ωB97X-D3(BJ) predicts that gaseous CBr2I (name: dibromoiodomethyl radical) has a Hirshfeld charge on the C atom of -0.12 e, a Hirshfeld charge on each Br atom of 0.03 e, a Hirshfeld charge on the I atom of 0.07 e, a Hirshfeld spin population on the C atom of 0.61, a Hirshfeld spin population on each Br atom of 0.13 and a Hirshfeld spin population on the I atom of 0.12.

ωB97X-D3(BJ) predicts that gaseous CF2Br2 (name: dibromodifluoromethane) has a Hirshfeld charge on the C atom of 0.13 e, a Hirshfeld charge on each F atom of -0.07 e and a Hirshfeld charge on each Br atom of 0.00 e.

ωB97X-D3(BJ) predicts that gaseous CHFBr⁺ (singlet, cation of: bromofluoromethyl radical) has a Hirshfeld charge on the C atom of 0.29 e, a Hirshfeld charge on the H atom of 0.16 e, a Hirshfeld charge on the F atom of 0.11 e and a Hirshfeld charge on the Br atom of 0.44 e.

ωB97X-D3(BJ) predicts that gaseous CF2ClI⁻ (doublet, anion of: chlorodifluoroiodomethane) has a Hirshfeld charge on the C atom of 0.02 e, a Hirshfeld charge on each F atom of -0.13 e, a Hirshfeld charge on the Cl atom of -0.17 e, a Hirshfeld charge on the I atom of -0.59 e, a Hirshfeld spin population on the C atom of 0.43 and a Hirshfeld spin population on each F atom of 0.04.

ωB97X-D3(BJ) gives gaseous CH2FBr⁺ (doublet, cation of: bromofluoromethane) a Hirshfeld charge on the C atom of 0.14 e, a Hirshfeld charge on each H atom of 0.12 e, a Hirshfeld charge on the F atom of 0.00 e, a Hirshfeld charge on the Br atom of 0.62 e, a Hirshfeld spin population on the C atom of 0.04 and a Hirshfeld spin population on each H atom of 0.02.

ωB97X-D3(BJ) predicts that gaseous CFI3⁺ (doublet, rearranged, cation of: fluorotriiodomethane) has a Hirshfeld charge on the C atom of 0.00 e, a Hirshfeld charge on the F atom of -0.02 e, a least positive Hirshfeld charge on one I atom of 0.21 e, a most positive Hirshfeld charge on one I atom of 0.40 e, a Hirshfeld spin population on the C atom of 0.02 and a Hirshfeld spin population on the F atom of 0.00.

ωB97X-D3(BJ) gives gaseous COBr⁻ (singlet, in loosely held pieces, anion of: bromooxocarbon) a Hirshfeld charge on the C atom of 0.03 e, a Hirshfeld charge on the O atom of -0.15 e and a Hirshfeld charge on the Br atom of -0.88 e.

ωB97X-D3(BJ) predicts that gaseous CS2 (name: carbon disulfide) has a Hirshfeld charge on the C atom of -0.01 e and a Hirshfeld charge on each S atom of 0.01 e.